DFT results

With r2SCAN, we obtain for dilute-limit Pb incorporation in HfZr2N (space group Cmc2_1, orthorhombic) a dissolution energy of lead of 0.49 eV, an enthalpy of solution of Pb at saturation of 1.45 eV and a relaxation volume of the Pb solute of 1.2 Å^3. Calculations on dilute-limit Pb incorporation in GaZr4N3 (space group P6_3/mmc, hexagonal) with r2SCAN yield a dissolution energy of lead of -0.20 eV, an enthalpy of solution of Pb at saturation of 0.03 eV and a relaxation volume of the Pb solute of 6.4 Å^3. With r2SCAN, we obtain for a dilute Pb solute in Zr5TiN6 (space group C2/m) a dissolution energy of lead of 4.15 eV, an enthalpy of solution of Pb at saturation of 4.15 eV and a relaxation volume of the Pb solute of 14.7 Å^3. With r2SCAN, we obtain for dilute-limit Pb incorporation in Hf2Zr2N3 (space group C2/m, monoclinic) a dissolution energy of lead of 4.63 eV, an enthalpy of solution of Pb at saturation of 5.35 eV and a relaxation volume of the Pb solute of 8.3 Å^3. Calculations on dilute-limit Pb incorporation in CuSi (space group Immm, orthorhombic) with r2SCAN yield a dissolution energy of lead of 1.52 eV, an enthalpy of solution of Pb at saturation of 1.52 eV and a relaxation volume of the Pb solute of 15.0 Å^3.